a learned potential, quasi-harmonic to first order, on a structure that the potential relaxed and DFT didn't predicts that Ca4Rh6TlP6 (space group Im-3m, no. 229) has an orientationally averaged coefficient of linear thermal expansion α at 300 K from a machine-learned interatomic potential of 12.7 ppm/K, a linear thermal expansivity α averaged over 300–1000 K with a machine-learned force field of 13.4 ppm/K, a Grüneisen parameter γ at 300 K (MLIP) of 1.58, a (∂P/∂T)_V at 300 K from a machine-learned interatomic potential of 3.47 MPa/K, an axial thermal expansivity along a at T = 300 K using a machine-learned force field of 12.7 ppm/K and a linear thermal expansivity parallel to b at T = 300 K (machine-learned force field) of 12.7 ppm/K.
GGA-PBEsol gives cubic BaNbO3 a calculated E_gap of 0.00 eV.
r²SCAN+rVV10 gives AgAuF4 (silver tetrafluoroaurate) (space group C2/m, no. 12) a ΔEf of -1.27 eV atom⁻¹.
r²SCAN, averaged at 300 K gives HgBr2 (mercuric bromide) (space group Cmc21, no. 36) a direction-averaged hole mass of 1.87 mₑ.
r²SCAN+rVV10 predicts that Ba4OCl6 (barium oxychloride) (space group P63mc, no. 186) has a mass density of 4.01 g/cm³, a formation energy with respect to competing phases of -40 meV per atom and an energy of cohesion of 4.84 eV atom⁻¹. In experiments on it, the density is 3.98 g/cm³ (single crystal, directly measured density, direct density measurement).
r²SCAN gives KMo3S3 (space group P63/m) a mass density of 4.68 g/cm³, a formation energy with respect to competing phases of -85 meV per atom and an energy of cohesion of 4.75 eV atom⁻¹.
GGA-PBEsol gives NaCl-type zirconium monoarsenide an electron-phonon resistivity at 300 K along the direction of highest conductivity of 34.56 μΩ-cm, an electrical resistivity anisotropy ratio (max/min) of 1.00, a ρph(77 K) from Ziman's resistivity formula of 6.61 μΩ-cm, a phonon-limited TCR at 300 K of 0.35 % per K, a Drude relaxation time at 300 K of 3.9 fs and a plasma frequency (PBEsol) of 6.06 eV.
r²SCAN+D4 gives Zn2NCl (space group I-42d, no. 122) a ΔEf of -0.67 eV atom⁻¹.
HSE predicts that Pb2SnCl6 (space group P-62m, no. 189) has a calculated E_gap of 3.00 eV.
isotropic Eliashberg theory in PBEsol gives PdSn2 (space group Fm-3m) a superconducting critical temperature Tc from the isotropic Eliashberg equations of 0.3 K. In experiments on PdSn2 (phase not stated), the superconducting temperature is 3.34 K.
r²SCAN predicts that KI2Cl (space group P2/m, no. 10) has an optical permittivity ε_opt of 4.27.
r²SCAN gives LiDySiO4 (space group Pnma, no. 62) (remark: 4f levels left out) a calculated smallest direct band-gap energy Eg,dir of 5.55 eV.
r²SCAN+rVV10 predicts that Ba2GaAlGe2 (space group P-6m2, no. 187) has a mass density of 5.17 g/cm³, a formation energy with respect to competing phases of 6 meV per atom, an energy of cohesion of 3.85 eV atom⁻¹ and a DOS at EF of 0.43 per eV per atom.
Boltzmann equation in r²SCAN+rVV10 gives ZrSnSe2S2 (space group P-3m1, no. 164) (temperature: 300) a BTE-calculated mean phonon thermal conductivity κph at 300 K using the r²SCAN functional of 8.25 W m-1 K-1, a lowest directional κL at 300 K (r2SCAN, phonon BTE) of 1.17 W m-1 K-1, a maximum-to-minimum directional phonon thermal conductivity ratio at 300 K from vdW-corrected r²SCAN of 10.1, a mean fractional phonon linewidth ⟨Γ/ω⟩ at T = 300 K from vdW-corrected r²SCAN of 3.0 % and a proportion of κL due to wave-like phonon tunnelling at 300 K (Boltzmann equation, r2SCAN) of 1 %.
r²SCAN gives SrTa2N4 (space group Cmcm, no. 63) a mass density of 9.57 g/cm³, a formation energy with respect to competing phases of 3 meV per atom and an energy of cohesion of 6.57 eV atom⁻¹.
r²SCAN predicts that Th2Sn2N2S3 (space group R-3m) has an electron band mass of 0.87 mₑ.